Computed values

Crystal	Symmetry	Theory	Remark	Total magnetic moment per atom [μB/atom]
Ga2AlTe3	C2/m, monoclinic	r²SCAN	-	0.00
Cu7RuV8O32	P1, triclinic	HSE06+D3	the magnetic order is undecided	0.06